formula, symmetry, theory, remark, B0 [GPa], expt.
HfMnCu3Zn, R3m, MACE-MPA-0 (machine-learned potential), not the ground state, 127, -
Sn2CSi5, P-42m, HISS, -, 99, -
ZrPSe, Immm, PBEsol, -, 118, -
Zn3Al, C2/m, HSE06, -, 69, -
CsRbLa2O4 (cesium rubidium lanthanum oxide), P-6m2, SevenNet-0 (machine-learned potential), -, 62, -
Ta5Cu intermetallic, C2/m, PBEsol, -, 202, -
CaLu2Au3 intermetallic, P4/mmm, PBEsol, -, 82, -
MgNiO2, Pmmm, PET-OMat-S (machine-learned potential), -, 160, -
Sr2AuN (strontium gold nitride), R3m, PBEsol, -, 49, -
Hf3ZnCd2Ga6 intermetallic, C2/m, PET-OMat-S (machine-learned potential), -, 92, -
HfTaTi2N4 (hafnium tantalum titanium nitride), Cmmm, PET-OMAD-S (machine-learned potential), -, 281, -
TiFeCuIn intermetallic, F-43m, PET-OMat-S (machine-learned potential), not the ground state, 116, -
Al8PAs7, R3m, PET-OMat-S (machine-learned potential), -, 69, -
CsH2As, C2, PET-MAD-S 1.6+D3(BJ) (machine-learned potential), -, 13, -
GaPSe4, P-42c, rVV10, -, 19, -
SrAg2Sn3 intermetallic, P6/mmm, r²SCAN, -, 54, -
Al3B2As5, Imm2, PET-MAD-S 1.6 (machine-learned potential), -, 85, -
W2NbSi6 (tungsten niobium silicide), Fmmm, PBEsol, -, 215, -
ZrTiNi4Si4 (zirconium titanium nickel silicide), Cmmm, PBEsol, -, 183, -
ReAlSn intermetallic, P4/nmm, PBEsol, -, 166, -
Pb2ZrHfO6, R3m, HSE06, -, 134, -
Li4BaP2 (lithium barium phosphide), R-3m, SevenNet-0+D3(BJ) (machine-learned potential), -, 37, -
Ir2Si3 (iridium silicide), P-3m1, HSE06, -, 231, -
Y3AlO (yttrium aluminum oxide), Pm-3m, PBEsol, -, 92, -
HfV2B6, P6/mmm, PBEsol, -, 279, -
Nb2Mo3Al intermetallic, R-3m, PBEsol, -, 215, -
Mg2Zn3SSe4, Cm, CAM-B3LYP, -, 61, -
La3Al intermetallic, Pm-3m, PBEsol, -, 43, -
RuCo2Ag intermetallic, P3m1, PET-OMat-S (machine-learned potential), -, 168, -
CaAsN, P21/m, r²SCAN, -, 67, -
fcc Al, -, LDA, -, 83, bulk modulus 76 GPa (fcc)
IrGe, P63/mmc, PBEsol, -, 209, -